DFT results

Within r²SCAN+rVV10, the band of the torsion of OH bonded to Si (one mode per cell) at the reacting site before the step O-HfBr3* + NH3 → O-HfBr2(NH2)* + HBr (earlier: HfBr4 binds at O-H and loses Br as HBr) on α-cristobalite SiO₂(101) slab bearing 4.9 single silanols (≡Si-OH) per square nanometer of surface (1.6 nm² cell) (remark: such values missed their lab check in r2SCAN+rVV10) is found to have a harmonic vibrational wavenumber ν̃ of 489 cm^-1 and a harmonic wavenumber after deuteration (H → D) of 351 cm^-1.